[DFT-PBEsol] Nb2WCN2 (space group P-6m2), (11-20) face, 8.8 Å slab: surface energy = 3.0 J/m2
[DFT-r2SCAN] Ru2Co2NiAl5 (space group R-3m), (11-20) face, 4.1 Å slab (remark: doubtful): surface energy = 2.4 J/m2
[DFT-HSE06] Rh2CoSe6 (space group C2/m), (110) surface, 14.3 Å film (remark: doubtful: it includes the strain energy of another functional's geometry): surface energy = 1.2 J/m2
[SevenNet-0 (machine-learned potential)] ZrMnRh2 (space group Fm-3m), (110) surface, 4.4 Å film: surface energy = 1.5 J/m2
[SOGGA] Hg4ZnS5 (space group I-4m2), (100) surface, 4.1 Å film (remark: doubtful: it includes the strain energy of another functional's geometry): surface energy = 0.2 J/m2
[DFT-HSE06] ZrPd2Au (space group I4/mmm), (100) surface, 8.1 Å film (remark: doubtful: it includes the strain energy of another functional's geometry): surface energy = 1.9 J/m2
[optB88-vdW] AgZnInSe3 (space group Cm), (010) face, 8.3 Å slab (remark: doubtful: it includes the strain energy of another functional's geometry): surface energy = 0.4 J/m2
[DFT-PBEsol] Ni3Ag3Sn2 (space group R-3m), (11-20) face, 4.3 Å slab: surface energy = 1.1 J/m2